DFT results

r2SCAN predicts that In4AuSr (Pmma) has a spectral position of the reflectivity minimum of 620 nm and a reflectance R(λ_dip) of 69 %.

r2SCAN gives Rh4Sc3Ge (P4/mmm) a spectral position of the reflectivity minimum of 510 nm and a reflectance R(λ_dip) of 37 %.